[rSCAN] CrMoC2 (R-3m), -2% biaxial strain in the (0001) plane: magnetic moment = 0.49 μB/atom
[MACE-MPA-0 (machine-learned potential)] SrHfMn2Ga10 (Pmmm), +2.4% biaxial strain in the (001) plane, other dimensions held: strain-induced change in total energy = 9.616 meV atom⁻¹, avg. in-plane stress (+ = tension) = 3.249 GPa
[GLLB-SC] ordered Cd0.5Zn0.5S (P3m1, trigonal), under uniaxial strain of +1.5% in the [1-100] direction: effective mass of electrons = 0.18 mₑ
[HSE06@PBE] beta-Ge3N4 (P6_3/m, hexagonal), +1% (0001) biaxial strain: computed direct band gap = 2.891 eV
[r2SCAN] SnSi3C4 (Amm2), +0.8% uniaxial strain along [100]: cell volume per atom = 11.8 Å^3/atom
[PBEsol] CaCd2PSb (P3m1): G_H = 26.70 GPa, isotropic Young's modulus in the Voigt–Reuss–Hill (VRH) scheme = 68.54 GPa, second-order elastic constant C11 = 96.80 GPa, second-order elastic constant C12 = 40.04 GPa, second-order elastic constant C13 = 30.66 GPa, second-order elastic constant C33 = 81.96 GPa
[r2SCAN] Sr2AlBiO6 (Fm-3m), at 3 GPa (remark: doubtful): harmonic average of the effective mass of holes over crystal directions = 0.967 mₑ
[PBE] Na4PbCTe (R3m): computed direct band gap = 1.034 eV